Relaxed structures from a DFT study of a neutral Sn atom on Ge's site in clean Ge(001)-2×1, strained by −3.0% in its plane

They can include metastable forms and reference structures, such as a clean host or a free molecule. Learned potentials proposed many of the starting structures, and made any amorphous part.

A slab (Ge111H16Sn), relaxed in r2SCAN+rVV10 with the first 32 atoms held:
128
Lattice="10.975 0 0 0 10.975 0 0 0 32.5" pbc="T T F"
H 3.304 0.56 6
H 8.791 0.56 6
H 4.928 2.184 6
H 10.415 2.184 6
H 0.56 3.304 6
H 6.047 3.304 6
H 2.184 4.928 6
H 7.671 4.928 6
H 3.304 6.047 6
H 8.791 6.047 6
H 4.928 7.671 6
H 10.415 7.671 6
H 0.56 8.791 6
H 6.047 8.791 6
H 2.184 10.415 6
H 7.671 10.415 6
Ge 4.116 1.372 7.026
Ge 9.603 1.372 7.026
Ge 1.372 4.116 7.026
Ge 6.859 4.116 7.026
Ge 4.116 6.859 7.026
Ge 9.603 6.859 7.026
Ge 1.372 9.603 7.026
Ge 6.859 9.603 7.026
Ge 0 0 8.47
Ge 5.487 0 8.47
Ge 2.744 2.744 8.47
Ge 8.231 2.744 8.47
Ge 0 5.487 8.47
Ge 5.487 5.487 8.47
Ge 2.744 8.231 8.47
Ge 8.231 8.231 8.47
Ge 1.372 1.371 9.903
Ge 6.859 1.372 9.911
Ge 4.117 4.115 9.911
Ge 9.603 4.116 9.903
Ge 1.371 6.859 9.911
Ge 6.86 6.86 9.903
Ge 4.115 9.604 9.903
Ge 9.604 9.603 9.911
Ge 2.743 0 11.343
Ge 0 2.743 11.339
Ge 8.231 5.488 11.342
Ge 5.487 8.232 11.34
Ge 8.231 0 11.354
Ge 5.488 2.744 11.357
Ge 2.744 5.487 11.354
Ge 0 8.231 11.357
Ge 4.109 1.367 12.793
Ge 9.61 1.377 12.788
Ge 1.367 4.109 12.788
Ge 6.866 4.122 12.794
Ge 4.121 6.866 12.788
Ge 9.597 6.853 12.793
Ge 1.379 9.607 12.794
Ge 6.853 9.598 12.789
Ge 0.005 0.006 14.233
Ge 2.729 2.734 14.236
Ge 8.248 2.756 14.233
Ge 5.491 5.496 14.233
Ge 10.972 5.479 14.233
Ge 2.759 8.241 14.236
Ge 8.215 8.219 14.234
Ge 5.482 10.969 14.233
Ge 6.864 1.378 15.648
Ge 9.597 9.599 15.649
Ge 1.366 1.368 15.703
Ge 4.107 4.12 15.653
Ge 9.613 4.117 15.705
Ge 1.379 6.856 15.652
Ge 6.851 6.856 15.704
Ge 4.124 9.605 15.703
Ge 8.229 0.001 17.082
Ge 5.488 2.752 17.077
Ge 2.742 5.488 17.102
Ge 8.232 5.486 17.15
Ge 0 8.226 17.075
Ge 2.745 -0.001 17.151
Ge 0.004 2.742 17.167
Ge 5.486 8.23 17.166
Ge 4.143 1.405 18.549
Ge 1.348 9.567 18.55
Ge 9.575 1.341 18.567
Ge 1.402 4.132 18.587
Ge 6.837 4.092 18.56
Ge 4.087 6.84 18.585
Ge 9.629 6.882 18.556
Ge 6.888 9.633 18.568
Ge 5.504 0.038 19.997
Ge 8.16 2.679 20.01
Ge 2.818 2.785 20.028
Ge 0.009 5.51 20.013
Ge 5.478 5.465 20.014
Ge 2.674 8.187 20.028
Ge 8.307 8.294 20.007
Ge 10.957 10.934 19.994
Ge 1.392 1.359 21.337
Ge 9.6 4.055 21.336
Ge 6.852 6.936 21.333
Ge 4.082 9.626 21.342
Ge 6.833 1.346 21.566
Ge 4.157 4.137 21.57
Ge 1.338 6.831 21.568
Ge 9.637 9.622 21.567
Ge 0.024 2.718 22.734
Ge 5.456 8.272 22.74
Ge 2.733 0.005 22.8
Ge 2.746 5.483 23.022
Sn 8.222 5.495 22.998
Ge 8.236 10.972 23.031
Ge 5.483 2.727 23.075
Ge 0.015 8.239 23.074
Ge 1.337 4.001 24.333
Ge 4.165 6.959 24.329
Ge 3.904 1.454 24.422
Ge 9.639 1.483 24.356
Ge 1.595 9.501 24.43
Ge 6.846 9.482 24.368
Ge 6.929 3.857 24.71
Ge 9.551 7.096 24.704
Ge 0.761 0.649 25.213
Ge 4.746 10.31 25.214
Ge 10.259 4.889 25.267
Ge 6.222 6.068 25.26
Ge 2.299 2.442 26.062
Ge 3.208 8.518 26.062
Ge 8.777 3.02 26.155
Ge 7.707 7.933 26.155

A slab (Ge111H16Sn), relaxed in r2SCAN+rVV10 with the first 32 atoms held:
128
Lattice="10.975 0 0 0 10.975 0 0 0 32.5" pbc="T T F"
H 3.304 0.56 6
H 8.791 0.56 6
H 4.928 2.184 6
H 10.415 2.184 6
H 0.56 3.304 6
H 6.047 3.304 6
H 2.184 4.928 6
H 7.671 4.928 6
H 3.304 6.047 6
H 8.791 6.047 6
H 4.928 7.671 6
H 10.415 7.671 6
H 0.56 8.791 6
H 6.047 8.791 6
H 2.184 10.415 6
H 7.671 10.415 6
Ge 4.116 1.372 7.026
Ge 9.603 1.372 7.026
Ge 1.372 4.116 7.026
Ge 6.859 4.116 7.026
Ge 4.116 6.859 7.026
Ge 9.603 6.859 7.026
Ge 1.372 9.603 7.026
Ge 6.859 9.603 7.026
Ge 0 0 8.47
Ge 5.487 0 8.47
Ge 2.744 2.744 8.47
Ge 8.231 2.744 8.47
Ge 0 5.487 8.47
Ge 5.487 5.487 8.47
Ge 2.744 8.231 8.47
Ge 8.231 8.231 8.47
Ge 1.373 1.371 9.903
Ge 6.859 1.373 9.911
Ge 4.116 4.115 9.911
Ge 9.603 4.116 9.903
Ge 1.372 6.86 9.911
Ge 6.859 6.859 9.903
Ge 4.115 9.604 9.903
Ge 9.603 9.602 9.911
Ge 2.744 0 11.344
Ge 0.001 2.744 11.339
Ge 8.231 5.488 11.343
Ge 5.486 8.231 11.34
Ge 8.231 0 11.354
Ge 5.488 2.744 11.357
Ge 2.744 5.487 11.354
Ge 0 8.231 11.357
Ge 4.112 1.365 12.794
Ge 9.61 1.377 12.788
Ge 1.367 4.109 12.788
Ge 6.866 4.122 12.794
Ge 4.12 6.866 12.789
Ge 9.597 6.853 12.794
Ge 1.376 9.61 12.794
Ge 6.853 9.597 12.788
Ge 0.009 0.015 14.237
Ge 2.737 2.739 14.233
Ge 8.24 2.747 14.233
Ge 5.5 5.504 14.234
Ge 10.963 5.471 14.234
Ge 2.75 8.236 14.234
Ge 8.223 8.228 14.233
Ge 5.478 10.96 14.237
Ge 4.12 4.122 15.649
Ge 1.366 6.854 15.649
Ge 1.375 1.379 15.703
Ge 6.863 1.365 15.653
Ge 9.602 4.106 15.705
Ge 6.862 6.868 15.705
Ge 4.113 9.596 15.704
Ge 9.598 9.612 15.654
Ge 8.231 0.001 17.103
Ge 5.493 2.745 17.076
Ge 2.743 5.489 17.084
Ge 10.967 8.23 17.076
Ge 2.744 0 17.151
Ge 0.001 2.741 17.167
Ge 8.232 5.487 17.15
Ge 5.488 8.233 17.167
Ge 1.338 9.577 18.549
Ge 9.585 1.342 18.587
Ge 4.15 1.397 18.55
Ge 1.402 4.144 18.569
Ge 6.836 4.091 18.557
Ge 4.086 6.831 18.57
Ge 9.627 6.883 18.559
Ge 6.878 9.632 18.586
Ge 5.531 0.073 20.028
Ge 8.208 2.736 20.013
Ge 2.784 2.761 19.997
Ge 5.424 5.413 20.01
Ge 0.065 5.561 20.011
Ge 2.705 8.216 19.998
Ge 8.253 8.24 20.015
Ge 10.933 10.9 20.028
Ge 1.385 1.348 21.339
Ge 9.666 4.119 21.336
Ge 6.785 6.866 21.336
Ge 4.095 9.637 21.342
Ge 6.886 1.409 21.568
Ge 4.094 4.085 21.569
Ge 1.398 6.888 21.568
Ge 9.58 9.563 21.57
Ge 0.028 2.72 22.736
Ge 5.449 8.263 22.741
Ge 2.739 0.007 22.805
Ge 8.234 -0.001 23.02
Ge 2.746 5.486 23.034
Sn 8.226 5.494 23
Ge 5.478 2.733 23.076
Ge 0.015 8.237 23.076
Ge 9.713 1.408 24.333
Ge 6.759 9.559 24.331
Ge 4.217 1.152 24.432
Ge 1.261 4.085 24.361
Ge 4.233 6.878 24.371
Ge 1.281 9.817 24.429
Ge 6.616 4.175 24.708
Ge 9.859 6.792 24.71
Ge 2.09 1.982 25.21
Ge 3.409 8.984 25.21
Ge 8.826 3.466 25.26
Ge 7.649 7.502 25.259
Ge 0.295 0.45 26.066
Ge 5.202 10.516 26.065
Ge 10.694 4.942 26.156
Ge 5.784 6.023 26.157

A slab (Ge111H16Sn), relaxed in r2SCAN+rVV10 with the first 32 atoms held:
128
Lattice="10.975 0 0 0 10.975 0 0 0 32.5" pbc="T T F"
H 3.304 0.56 6
H 8.791 0.56 6
H 4.928 2.184 6
H 10.415 2.184 6
H 0.56 3.304 6
H 6.047 3.304 6
H 2.184 4.928 6
H 7.671 4.928 6
H 3.304 6.047 6
H 8.791 6.047 6
H 4.928 7.671 6
H 10.415 7.671 6
H 0.56 8.791 6
H 6.047 8.791 6
H 2.184 10.415 6
H 7.671 10.415 6
Ge 4.116 1.372 7.026
Ge 9.603 1.372 7.026
Ge 1.372 4.116 7.026
Ge 6.859 4.116 7.026
Ge 4.116 6.859 7.026
Ge 9.603 6.859 7.026
Ge 1.372 9.603 7.026
Ge 6.859 9.603 7.026
Ge 0 0 8.47
Ge 5.487 0 8.47
Ge 2.744 2.744 8.47
Ge 8.231 2.744 8.47
Ge 0 5.487 8.47
Ge 5.487 5.487 8.47
Ge 2.744 8.231 8.47
Ge 8.231 8.231 8.47
Ge 1.372 1.372 9.905
Ge 6.859 1.372 9.911
Ge 4.116 4.116 9.906
Ge 9.603 4.116 9.905
Ge 1.372 6.859 9.911
Ge 6.86 6.86 9.905
Ge 4.115 9.603 9.905
Ge 9.603 9.603 9.909
Ge 2.742 0 11.344
Ge 0 2.743 11.344
Ge 8.231 5.488 11.344
Ge 5.488 8.232 11.345
Ge 8.232 -0.001 11.354
Ge 5.485 2.746 11.351
Ge 2.747 5.485 11.351
Ge -0.001 8.232 11.354
Ge 4.109 1.372 12.789
Ge 9.607 1.375 12.792
Ge 1.372 4.109 12.79
Ge 6.86 4.121 12.79
Ge 4.121 6.86 12.79
Ge 9.598 6.857 12.792
Ge 1.374 9.607 12.793
Ge 6.857 9.598 12.793
Ge 0.003 0.003 14.239
Ge 5.485 0.004 14.227
Ge 2.731 2.73 14.241
Ge 8.236 2.753 14.23
Ge 0.003 5.485 14.227
Ge 5.493 5.493 14.239
Ge 2.753 8.236 14.23
Ge 8.221 8.22 14.241
Ge 1.366 1.363 15.708
Ge 6.861 1.376 15.661
Ge 4.111 4.113 15.66
Ge 9.61 4.119 15.679
Ge 1.374 6.863 15.661
Ge 6.858 6.855 15.707
Ge 4.121 9.608 15.679
Ge 9.598 9.6 15.666
Ge 8.226 0 17.103
Ge 5.487 2.747 17.098
Ge 10.956 2.742 17.144
Ge 2.74 5.486 17.097
Ge 8.254 5.485 17.143
Ge 0.001 8.232 17.103
Ge 5.487 8.251 17.141
Ge 2.746 10.954 17.144
Ge 4.089 6.866 18.547
Ge 4.137 1.37 18.552
Ge 9.575 1.35 18.579
Ge 1.37 4.132 18.555
Ge 6.872 4.088 18.553
Ge 9.627 6.883 18.581
Ge 1.356 9.574 18.584
Ge 6.883 9.622 18.584
Ge 5.538 5.539 19.932
Ge 5.504 0.02 20.025
Ge 2.736 2.732 19.96
Ge 8.179 2.687 20.042
Ge 0.019 5.504 20.025
Ge 2.695 8.171 20.041
Ge 8.296 8.292 20.04
Ge 10.947 10.947 20.02
Ge 1.359 1.379 21.376
Ge 9.579 4.109 21.381
Ge 6.881 6.899 21.379
Ge 4.092 9.596 21.381
Ge 6.853 1.324 21.582
Sn 4.155 4.145 21.59
Ge 1.334 6.842 21.581
Ge 9.634 9.625 21.573
Ge 2.732 0.009 22.808
Ge 0.001 2.766 22.811
Ge 8.209 5.483 22.812
Ge 5.475 8.242 22.815
Ge 10.97 8.234 23.053
Ge 8.248 10.96 23.056
Ge 5.565 2.66 23.154
Ge 2.674 5.554 23.156
Ge 9.578 1.516 24.422
Ge 9.467 6.872 24.415
Ge 6.926 9.436 24.435
Ge 1.533 9.54 24.433
Ge 3.984 1.36 24.451
Ge 1.415 3.953 24.469
Ge 7.047 4.049 24.477
Ge 4.086 7.026 24.466
Ge 0.71 0.677 25.241
Ge 10.282 4.766 25.279
Ge 6.198 6.165 25.259
Ge 4.808 10.232 25.278
Ge 2.387 2.337 26.11
Ge 8.635 3.09 26.13
Ge 7.882 7.832 26.089
Ge 3.12 8.599 26.132

A slab (Ge111H16Sn), relaxed in r2SCAN+rVV10 with the first 32 atoms held:
128
Lattice="10.975 0 0 0 10.975 0 0 0 32.5" pbc="T T F"
H 3.304 0.56 6
H 8.791 0.56 6
H 4.928 2.184 6
H 10.415 2.184 6
H 0.56 3.304 6
H 6.047 3.304 6
H 2.184 4.928 6
H 7.671 4.928 6
H 3.304 6.047 6
H 8.791 6.047 6
H 4.928 7.671 6
H 10.415 7.671 6
H 0.56 8.791 6
H 6.047 8.791 6
H 2.184 10.415 6
H 7.671 10.415 6
Ge 4.116 1.372 7.026
Ge 9.603 1.372 7.026
Ge 1.372 4.116 7.026
Ge 6.859 4.116 7.026
Ge 4.116 6.859 7.026
Ge 9.603 6.859 7.026
Ge 1.372 9.603 7.026
Ge 6.859 9.603 7.026
Ge 0 0 8.47
Ge 5.487 0 8.47
Ge 2.744 2.744 8.47
Ge 8.231 2.744 8.47
Ge 0 5.487 8.47
Ge 5.487 5.487 8.47
Ge 2.744 8.231 8.47
Ge 8.231 8.231 8.47
Ge 1.371 1.372 9.905
Ge 6.86 1.372 9.911
Ge 4.115 4.115 9.906
Ge 9.603 4.116 9.905
Ge 1.372 6.859 9.911
Ge 6.859 6.86 9.905
Ge 4.116 9.603 9.905
Ge 9.603 9.603 9.909
Ge 2.743 0.001 11.345
Ge -0.001 2.743 11.345
Ge 8.232 5.489 11.345
Ge 5.487 8.231 11.344
Ge 5.485 2.746 11.351
Ge 2.746 5.485 11.351
Ge -0.001 8.232 11.354
Ge 8.232 10.974 11.354
Ge 4.111 1.372 12.79
Ge 9.607 1.374 12.793
Ge 1.371 4.11 12.789
Ge 6.859 4.122 12.789
Ge 4.121 6.859 12.79
Ge 9.599 6.857 12.793
Ge 1.375 9.608 12.792
Ge 6.856 9.598 12.792
Ge 0.011 0.01 14.24
Ge 2.738 2.739 14.239
Ge 8.227 2.746 14.228
Ge 5.501 5.5 14.241
Ge 10.971 5.478 14.23
Ge 2.745 8.228 14.228
Ge 8.228 8.229 14.239
Ge 5.479 10.97 14.23
Ge 1.377 1.373 15.707
Ge 6.854 1.37 15.662
Ge 4.117 4.121 15.661
Ge 9.599 4.109 15.678
Ge 1.367 6.858 15.662
Ge 6.868 6.864 15.707
Ge 4.113 9.595 15.679
Ge 9.605 9.609 15.667
Ge 8.231 0.007 17.104
Ge 5.482 2.744 17.098
Ge 10.956 2.743 17.142
Ge 2.745 5.493 17.098
Ge 8.253 5.484 17.144
Ge 5.49 8.25 17.144
Ge 10.971 8.23 17.103
Ge 2.746 10.951 17.142
Ge 1.367 4.141 18.547
Ge 6.862 4.092 18.55
Ge 9.586 1.349 18.586
Ge 4.143 1.358 18.553
Ge 4.101 6.861 18.557
Ge 9.631 6.874 18.585
Ge 1.349 9.577 18.579
Ge 6.882 9.631 18.579
Ge 2.692 2.693 19.933
Ge 5.544 0.052 20.042
Ge 8.212 2.729 20.026
Ge 0.061 5.536 20.042
Ge 5.501 5.493 19.959
Ge 2.728 8.214 20.026
Ge 8.258 8.258 20.021
Ge 10.917 10.908 20.039
Ge 1.326 1.356 21.38
Ge 9.604 4.147 21.383
Ge 6.846 6.876 21.378
Ge 4.116 9.635 21.383
Ge 6.91 1.376 21.581
Sn 4.09 4.073 21.59
Ge 1.392 6.895 21.581
Ge 9.584 9.568 21.573
Ge 2.745 0.034 22.816
Ge 10.953 2.759 22.814
Ge 8.219 5.51 22.814
Ge 5.453 8.233 22.812
Ge 0.001 8.233 23.055
Ge 8.25 10.954 23.054
Ge 5.575 2.664 23.154
Ge 2.68 5.553 23.154
Ge 9.775 1.295 24.437
Ge 9.687 6.687 24.441
Ge 6.728 9.609 24.414
Ge 1.37 9.733 24.414
Ge 4.203 1.173 24.485
Ge 1.217 4.126 24.457
Ge 6.881 4.24 24.45
Ge 4.283 6.804 24.473
Ge 7.57 7.505 25.237
Ge 2.083 2.017 25.257
Ge 8.983 3.412 25.276
Ge 3.475 8.915 25.275
Ge 0.408 0.342 26.089
Ge 10.625 5.091 26.131
Ge 5.904 5.836 26.111
Ge 5.159 10.552 26.13

A slab (Ge111H16Sn), relaxed in r2SCAN+rVV10 with the first 32 atoms held:
128
Lattice="10.975 0 0 0 10.975 0 0 0 32.5" pbc="T T F"
H 3.304 0.56 6
H 8.791 0.56 6
H 4.928 2.184 6
H 10.415 2.184 6
H 0.56 3.304 6
H 6.047 3.304 6
H 2.184 4.928 6
H 7.671 4.928 6
H 3.304 6.047 6
H 8.791 6.047 6
H 4.928 7.671 6
H 10.415 7.671 6
H 0.56 8.791 6
H 6.047 8.791 6
H 2.184 10.415 6
H 7.671 10.415 6
Ge 4.116 1.372 7.026
Ge 9.603 1.372 7.026
Ge 1.372 4.116 7.026
Ge 6.859 4.116 7.026
Ge 4.116 6.859 7.026
Ge 9.603 6.859 7.026
Ge 1.372 9.603 7.026
Ge 6.859 9.603 7.026
Ge 0 0 8.47
Ge 5.487 0 8.47
Ge 2.744 2.744 8.47
Ge 8.231 2.744 8.47
Ge 0 5.487 8.47
Ge 5.487 5.487 8.47
Ge 2.744 8.231 8.47
Ge 8.231 8.231 8.47
Ge 1.371 1.373 9.903
Ge 6.86 1.371 9.911
Ge 4.116 4.115 9.911
Ge 9.602 4.116 9.905
Ge 1.373 6.858 9.911
Ge 6.858 6.861 9.901
Ge 4.115 9.604 9.905
Ge 9.604 9.603 9.911
Ge 2.74 0 11.342
Ge 0.001 2.745 11.342
Ge 8.227 5.489 11.34
Ge 5.49 8.232 11.341
Ge 8.233 0 11.356
Ge 5.488 2.742 11.356
Ge 2.745 5.486 11.356
Ge 0.001 8.23 11.356
Ge 4.108 1.365 12.79
Ge 9.61 1.378 12.791
Ge 1.368 4.109 12.794
Ge 6.862 4.123 12.792
Ge 4.125 6.863 12.788
Ge 9.594 6.854 12.788
Ge 1.377 9.608 12.794
Ge 6.857 9.597 12.793
Ge 0.003 0.006 14.237
Ge 2.733 2.729 14.239
Ge 8.246 2.762 14.231
Ge 5.488 5.49 14.24
Ge 10.964 5.482 14.23
Ge 2.765 8.243 14.231
Ge 8.222 8.218 14.239
Ge 5.48 10.968 14.232
Ge 6.853 1.389 15.64
Ge 1.372 6.868 15.638
Ge 1.374 1.359 15.706
Ge 4.102 4.115 15.665
Ge 9.614 4.115 15.706
Ge 6.86 6.847 15.703
Ge 4.13 9.599 15.706
Ge 9.593 9.608 15.661
Ge 8.209 0.017 17.078
Ge 5.488 2.748 17.094
Ge 2.711 5.485 17.088
Ge 0.016 8.245 17.079
Ge 0.007 2.736 17.161
Ge 8.236 5.481 17.161
Ge 5.496 8.219 17.163
Ge 2.755 10.966 17.16
Ge 9.654 6.883 18.543
Ge 9.574 1.343 18.56
Ge 4.145 1.391 18.571
Ge 1.391 4.126 18.591
Ge 6.848 4.079 18.578
Ge 4.074 6.824 18.551
Ge 1.366 9.573 18.58
Ge 6.882 9.637 18.565
Ge 5.494 0.01 20.03
Ge 8.184 2.672 20.035
Ge 2.804 2.78 20.036
Ge 5.416 5.426 19.983
Ge 0.001 5.505 20.025
Ge 2.696 8.153 20.033
Ge 8.377 8.354 19.964
Ge 10.968 10.972 20.004
Ge 1.324 1.446 21.36
Ge 9.529 4.139 21.383
Sn 6.825 6.99 21.45
Ge 4.007 9.65 21.38
Ge 6.858 1.31 21.568
Ge 4.161 4.094 21.571
Ge 1.369 6.794 21.567
Ge 9.693 9.624 21.562
Ge 2.623 0.048 22.806
Ge 10.946 2.821 22.803
Ge 8.205 5.427 22.955
Ge 2.781 5.452 23.044
Ge 0.033 8.186 23.047
Ge 5.331 8.443 22.987
Ge 8.28 10.944 23.039
Ge 5.526 2.699 23.053
Ge 4.031 1.282 24.345
Ge 9.664 1.464 24.376
Ge 1.53 3.887 24.432
Ge 9.57 6.795 24.457
Ge 4.122 6.922 24.457
Ge 1.585 9.435 24.456
Ge 7.072 9.437 24.548
Ge 7.06 3.89 24.55
Ge 0.793 0.595 25.194
Ge 6.257 6.061 25.202
Ge 4.919 10.19 25.243
Ge 10.403 4.689 25.277
Ge 2.479 2.246 26.065
Ge 7.933 7.704 26.103
Ge 8.748 2.975 26.158
Ge 3.197 8.533 26.151

A slab (Ge111H16Sn), relaxed in r2SCAN+rVV10 with the first 32 atoms held:
128
Lattice="10.975 0 0 0 10.975 0 0 0 32.5" pbc="T T F"
H 3.304 0.56 6
H 8.791 0.56 6
H 4.928 2.184 6
H 10.415 2.184 6
H 0.56 3.304 6
H 6.047 3.304 6
H 2.184 4.928 6
H 7.671 4.928 6
H 3.304 6.047 6
H 8.791 6.047 6
H 4.928 7.671 6
H 10.415 7.671 6
H 0.56 8.791 6
H 6.047 8.791 6
H 2.184 10.415 6
H 7.671 10.415 6
Ge 4.116 1.372 7.026
Ge 9.603 1.372 7.026
Ge 1.372 4.116 7.026
Ge 6.859 4.116 7.026
Ge 4.116 6.859 7.026
Ge 9.603 6.859 7.026
Ge 1.372 9.603 7.026
Ge 6.859 9.603 7.026
Ge 0 0 8.47
Ge 5.487 0 8.47
Ge 2.744 2.744 8.47
Ge 8.231 2.744 8.47
Ge 0 5.487 8.47
Ge 5.487 5.487 8.47
Ge 2.744 8.231 8.47
Ge 8.231 8.231 8.47
Ge 1.371 1.373 9.903
Ge 6.86 1.371 9.911
Ge 4.116 4.114 9.911
Ge 9.602 4.117 9.905
Ge 1.373 6.859 9.911
Ge 6.858 6.86 9.901
Ge 4.115 9.604 9.905
Ge 9.604 9.602 9.911
Ge 2.744 0.004 11.342
Ge 10.974 2.743 11.342
Ge 8.229 5.492 11.34
Ge 5.487 8.229 11.341
Ge 8.233 -0.001 11.356
Ge 5.488 2.743 11.356
Ge 2.744 5.486 11.356
Ge 0.002 8.231 11.356
Ge 4.111 1.367 12.794
Ge 9.61 1.376 12.794
Ge 1.365 4.108 12.791
Ge 6.865 4.125 12.788
Ge 4.122 6.862 12.793
Ge 9.595 6.856 12.791
Ge 1.379 9.611 12.79
Ge 6.855 9.593 12.788
Ge 0.014 0.01 14.24
Ge 2.738 2.74 14.237
Ge 8.237 2.755 14.23
Ge 5.5 5.497 14.239
Ge 10.957 5.472 14.231
Ge 2.751 8.239 14.231
Ge 8.228 8.231 14.24
Ge 5.476 10.954 14.231
Ge 6.851 1.372 15.637
Ge 1.355 6.865 15.639
Ge 1.384 1.37 15.707
Ge 4.11 4.126 15.661
Ge 9.603 4.105 15.706
Ge 6.871 6.859 15.703
Ge 4.119 9.589 15.706
Ge 9.603 9.616 15.665
Ge 8.233 0.034 17.087
Ge 5.474 2.727 17.078
Ge 2.726 5.51 17.079
Ge 10.971 8.231 17.093
Ge 0.008 2.737 17.162
Ge 8.236 5.482 17.161
Ge 5.5 8.223 17.163
Ge 2.752 10.964 17.161
Ge 6.835 4.063 18.543
Ge 4.146 1.378 18.579
Ge 9.593 1.352 18.591
Ge 1.401 4.145 18.561
Ge 4.082 6.836 18.565
Ge 9.641 6.869 18.577
Ge 1.352 9.573 18.572
Ge 6.895 9.646 18.551
Ge 5.563 0.048 20.034
Ge 8.214 2.742 20.025
Ge 2.749 2.751 20.003
Ge 5.364 5.341 19.963
Ge 0.071 5.533 20.037
Ge 2.734 8.224 20.031
Ge 8.296 8.305 19.981
Ge 10.94 10.915 20.036
Ge 1.298 1.424 21.36
Ge 9.575 4.192 21.384
Sn 6.729 6.897 21.443
Ge 4.066 9.712 21.382
Ge 6.924 1.374 21.567
Ge 4.095 4.026 21.563
Ge 1.433 6.86 21.569
Ge 9.626 9.558 21.572
Ge 2.693 0.123 22.808
Ge 10.892 2.772 22.803
Ge 5.533 2.711 23.048
Ge 2.772 5.437 23.04
Ge 8.288 5.519 22.953
Ge 5.277 8.386 22.982
Ge 8.264 10.935 23.044
Ge 0.046 8.192 23.055
Ge 1.46 9.689 24.349
Ge 9.828 1.213 24.434
Ge 1.277 4.051 24.376
Ge 4.285 1.158 24.456
Ge 6.925 4.151 24.456
Ge 4.281 6.652 24.542
Ge 9.829 6.656 24.55
Ge 6.796 9.593 24.456
Ge 2.147 1.946 25.195
Ge 7.658 7.458 25.202
Ge 3.529 8.802 25.248
Ge 9.027 3.313 25.283
Ge 0.495 0.263 26.067
Ge 6.01 5.786 26.099
Ge 10.745 4.97 26.159
Ge 5.189 10.521 26.152

A slab (Ge111H16Sn), relaxed in r2SCAN+rVV10 with the first 32 atoms held:
128
Lattice="10.975 0 0 0 10.975 0 0 0 32.5" pbc="T T F"
H 3.304 0.56 6
H 8.791 0.56 6
H 4.928 2.184 6
H 10.415 2.184 6
H 0.56 3.304 6
H 6.047 3.304 6
H 2.184 4.928 6
H 7.671 4.928 6
H 3.304 6.047 6
H 8.791 6.047 6
H 4.928 7.671 6
H 10.415 7.671 6
H 0.56 8.791 6
H 6.047 8.791 6
H 2.184 10.415 6
H 7.671 10.415 6
Ge 4.116 1.372 7.026
Ge 9.603 1.372 7.026
Ge 1.372 4.116 7.026
Ge 6.859 4.116 7.026
Ge 4.116 6.859 7.026
Ge 9.603 6.859 7.026
Ge 1.372 9.603 7.026
Ge 6.859 9.603 7.026
Ge 0 0 8.47
Ge 5.487 0 8.47
Ge 2.744 2.744 8.47
Ge 8.231 2.744 8.47
Ge 0 5.487 8.47
Ge 5.487 5.487 8.47
Ge 2.744 8.231 8.47
Ge 8.231 8.231 8.47
Ge 1.371 1.372 9.905
Ge 6.859 1.374 9.909
Ge 4.119 4.114 9.909
Ge 9.599 4.117 9.903
Ge 1.372 6.86 9.911
Ge 6.86 6.857 9.903
Ge 4.114 9.603 9.905
Ge 9.605 9.603 9.911
Ge 10.968 2.744 11.339
Ge 8.231 5.488 11.347
Ge 5.486 8.227 11.339
Ge 2.741 10.974 11.347
Ge 8.234 0.006 11.351
Ge 5.486 2.741 11.359
Ge 2.751 5.489 11.35
Ge 0.001 8.231 11.358
Ge 4.108 1.364 12.796
Ge 9.608 1.379 12.797
Ge 1.368 4.112 12.774
Ge 6.863 4.119 12.796
Ge 4.122 6.865 12.796
Ge 9.6 6.855 12.796
Ge 1.376 9.607 12.801
Ge 6.857 9.599 12.775
Ge 0.002 0.006 14.245
Ge 2.714 2.731 14.226
Ge 8.241 2.756 14.244
Ge 0.015 5.484 14.226
Ge 5.492 5.491 14.242
Ge 2.757 8.241 14.246
Ge 8.221 8.236 14.227
Ge 5.483 10.953 14.225
Ge 6.856 1.357 15.645
Ge 4.08 4.117 15.642
Ge 1.37 1.362 15.714
Ge 9.638 4.117 15.687
Ge 1.373 6.868 15.672
Ge 6.86 6.875 15.688
Ge 4.126 9.601 15.713
Ge 9.594 9.606 15.67
Ge 5.418 2.691 17.034
Ge 8.216 0 17.11
Ge 2.733 5.485 17.112
Ge 8.309 5.554 17.095
Ge 0.013 8.259 17.113
Ge 0.002 2.737 17.172
Ge 5.492 8.223 17.172
Ge 2.742 10.96 17.172
Ge 9.598 1.321 18.582
Ge 4.126 1.379 18.58
Ge 1.395 4.127 18.593
Sn 6.853 4.093 18.618
Ge 4.075 6.847 18.586
Ge 9.651 6.905 18.581
Ge 1.366 9.58 18.603
Ge 6.882 9.615 18.593
Ge 5.503 0.016 20.033
Ge 2.805 2.793 20.044
Ge 0.012 5.501 20.03
Ge 8.289 8.279 20.046
Ge 10.968 10.953 20.037
Ge 8.263 2.59 20.141
Ge 5.395 5.558 20.135
Ge 2.69 8.171 20.053
Ge 1.348 1.437 21.394
Ge 9.574 4.13 21.42
Ge 6.836 6.961 21.439
Ge 4.062 9.621 21.393
Ge 6.85 1.285 21.618
Ge 4.128 4.123 21.613
Ge 1.359 6.805 21.584
Ge 9.647 9.608 21.581
Ge 2.675 0.023 22.815
Ge 8.162 5.503 22.827
Ge 0.007 2.821 22.868
Ge 5.464 8.337 22.884
Ge 5.505 2.713 23.059
Ge 2.747 5.462 23.093
Ge 0.015 8.199 23.058
Ge 8.264 10.93 23.094
Ge 4.022 1.314 24.39
Ge 9.632 1.481 24.419
Ge 9.51 6.799 24.402
Ge 4.129 6.97 24.424
Ge 1.555 9.482 24.448
Ge 1.523 3.915 24.525
Ge 7.037 3.991 24.458
Ge 7.025 9.405 24.539
Ge 0.758 0.626 25.248
Ge 6.229 6.108 25.244
Ge 10.355 4.702 25.26
Ge 4.882 10.198 25.25
Ge 2.47 2.248 26.127
Ge 8.66 3.05 26.108
Ge 7.941 7.721 26.126
Ge 3.176 8.552 26.11
